With PBEsol, we obtain for Hf4RuRh3 [I4/mmm, #139] a near-Fermi-level density of states (DOS, window half-width ≈ 0.2 eV) of 0.819 states/eV per atom, a shear modulus (VRH average) of 47.49 GPa, a VRH Young's modulus of 131.8 GPa, an elastic tensor component C11 of 266.1 GPa, an elastic tensor component C12 of 140.8 GPa and an elastic tensor component C13 of 180.0 GPa.

With HSE06, we obtain for a (010)-oriented surface of Zr2NiCu [P21/m, #11] (8.3 Å thick layer) a near-Fermi-level density of states (DOS, window half-width ≈ 0.2 eV) of 0.631 states/eV per atom.

Calculations on a two-dimensional (2D) nanosheet of NiSe [R-3m, #166] (2L) with r2SCAN yield a near-Fermi-level density of states (DOS, window half-width ≈ 0.2 eV) of 0.760 states/eV per atom.

With r²SCAN+D3(BJ), we obtain for a (100)-oriented surface of YPd7Si2 [I4/mmm, #139] (6.0 Å thick layer) a near-Fermi-level density of states (DOS, window half-width ≈ 0.2 eV) of 0.370 states/eV per atom.

Calculations on a (010)-oriented surface of NbRh [P21/m, #11] (6.8 Å thick layer) with optPBE-vdW yield a near-Fermi-level density of states (DOS, window half-width ≈ 0.2 eV) of 1.300 states/eV per atom.

Calculations on a (10-10)-oriented surface of BaRhPt2Ga4 [R-3m, #166] (6.1 Å thick layer) with HSE06 yield a near-Fermi-level density of states (DOS, window half-width ≈ 0.2 eV) of 0.379 states/eV per atom.

With HSE06, we obtain for a (100)-oriented surface of Hf2Zr3Rh3 [Immm, #71] (6.8 Å thick layer) a near-Fermi-level density of states (DOS, window half-width ≈ 0.2 eV) of 0.724 states/eV per atom.

Calculations on a thin film exposing the (10-10) face of Ca6AuSb2 (thickness t ≈ 14 Å (ordered-cell indices)) with v2-sregTM yield a near-Fermi-level density of states (DOS, window half-width ≈ 0.2 eV) of 0.343 states/eV per atom.

With r2SCAN, we obtain for a (110)-oriented surface of Y2PdAg [P4/mmm, #123] (14.9 Å thick layer) (remark: doubtful) a near-Fermi-level density of states (DOS, window half-width ≈ 0.2 eV) of 0.651 states/eV per atom.

With PBEsol, we obtain for IrNi4Zn5 [P4/mmm] a near-Fermi-level density of states (DOS, window half-width ≈ 0.2 eV) of 0.414 states/eV per atom.

With AM05, we obtain for Si4C [R-3m, #166] a near-Fermi-level density of states (DOS, window half-width ≈ 0.2 eV) of 0.140 states/eV per atom.

With PBEsol, we obtain for a (10-10)-oriented surface of Nb4V2Mo3 [P-3m1, #164] (15.5 Å thick layer) a near-Fermi-level density of states (DOS, window half-width ≈ 0.2 eV) of 1.041 states/eV per atom.

Calculations on In2GeSTe2 [I4mm] with vdW-DF2 yield a near-Fermi-level density of states (DOS, window half-width ≈ 0.2 eV) of 0.457 states/eV per atom.

Calculations on Zr4TaN4 [I4/m, #87] with optPBE-vdW yield a near-Fermi-level density of states (DOS, window half-width ≈ 0.2 eV) of 0.319 states/eV per atom.

With HSE06, we obtain for a (110)-oriented surface of Sr2MgZn [P4/mmm, #123] (8.2 Å thick layer) (remark: doubtful) a near-Fermi-level density of states (DOS, window half-width ≈ 0.2 eV) of 0.832 states/eV per atom.

Calculations on a (10-11)-oriented surface of Pd2Te3 [R-3c, #167] (8.6 Å thick layer) with MGGAC yield a near-Fermi-level density of states (DOS, window half-width ≈ 0.2 eV) of 0.478 states/eV per atom.

With r²SCAN+SOC, we obtain for a (101)-oriented surface of Nb2WSi2 [P4/mbm, #127] (9.3 Å thick layer) a near-Fermi-level density of states (DOS, window half-width ≈ 0.2 eV) of 0.581 states/eV per atom.

With PBEsol, we obtain for the (110) surface of Ta2NbMo3 [P4/mmm] (9.0 Å film) a near-Fermi-level density of states (DOS, window half-width ≈ 0.2 eV) of 0.880 states/eV per atom.

Calculations on a (100)-oriented surface of U2Co2Sn [P4/mbm, #127] (7.2 Å thick layer) with r2SCAN (remark: doubtful) yield a near-Fermi-level density of states (DOS, window half-width ≈ 0.2 eV) of 0.898 states/eV per atom, a degree of spin polarisation around EF of 47.90 % and a highest spin magnetic moment among all atomic sites of 2.665 μ_B.

With PBEsol, we obtain for a (101)-oriented surface of VRu3Ge2 [P4/mmm, #123] (11.3 Å thick layer) a near-Fermi-level density of states (DOS, window half-width ≈ 0.2 eV) of 0.628 states/eV per atom and a highest spin magnetic moment among all atomic sites of 0.000 μ_B.

Calculations on a (110)-oriented surface of FeCo4Al3 [P4/mmm, #123] (10.0 Å thick layer) with r2SCAN yield a near-Fermi-level density of states (DOS, window half-width ≈ 0.2 eV) of 0.407 states/eV per atom, a degree of spin polarisation around EF of -9.44 % and a highest spin magnetic moment among all atomic sites of 3.113 μ_B.

With LDA, we obtain for a thin film exposing the (100) face of CaCo2Si2 (~10 Å thick, outermost Co replaced by Zn) a near-Fermi-level density of states (DOS, window half-width ≈ 0.2 eV) of 0.598 states/eV per atom.

With HSE06, we obtain for a thin film exposing the (11-20) face of MgIr2Zn6 (~7 Å thick ({10-10} of the parent hexagonal lattice), outermost Zn replaced by Cd) a near-Fermi-level density of states (DOS, window half-width ≈ 0.2 eV) of 0.337 states/eV per atom.

Calculations on a (110)-oriented surface of Y4AgIn [P4/mmm, #123] (5.0 Å thick layer) with LDA yield a near-Fermi-level density of states (DOS, window half-width ≈ 0.2 eV) of 1.634 states/eV per atom.

Calculations on a (010)-oriented surface of HfMoN2 [Pnma, #62] (7.5 Å thick layer) with rev-vdW-DF2 yield a near-Fermi-level density of states (DOS, window half-width ≈ 0.2 eV) of 0.404 states/eV per atom.

Calculations on the (110) surface of Sc3HfCu2 [P4/mmm] (6.8 Å film) with HSE06 yield a near-Fermi-level density of states (DOS, window half-width ≈ 0.2 eV) of 0.882 states/eV per atom.

With r2SCAN, we obtain for the (110) surface of AgAu3Sn [C2/c] (9.1 Å film) a near-Fermi-level density of states (DOS, window half-width ≈ 0.2 eV) of 0.251 states/eV per atom.

Calculations on a (111) film of Pt (about 9 Å thick) with PBEsol+SOC yield a near-Fermi-level density of states (DOS, window half-width ≈ 0.2 eV) of 1.688 states/eV per atom.

With optB88-vdW, we obtain for TiTaCN [R3m, #160] a near-Fermi-level density of states (DOS, window half-width ≈ 0.2 eV) of 0.342 states/eV per atom and an average electron speed at the Fermi level of 6.472 10⁵ m/s.

Calculations on a (010)-oriented surface of In2Au2Sn [P21/m, #11] (4.7 Å thick layer) with r²SCAN+SOC yield a near-Fermi-level density of states (DOS, window half-width ≈ 0.2 eV) of 0.658 states/eV per atom.

With r2SCAN, we obtain for the (100) surface of YOs2Si2 [I4/mmm] (4.1 Å film) a near-Fermi-level density of states (DOS, window half-width ≈ 0.2 eV) of 0.922 states/eV per atom.

With r²SCAN+rVV10, we obtain for a (10-10)-oriented surface of MgYNi2Si2 [P-3m1, #164] (10.5 Å thick layer) a near-Fermi-level density of states (DOS, window half-width ≈ 0.2 eV) of 0.626 states/eV per atom.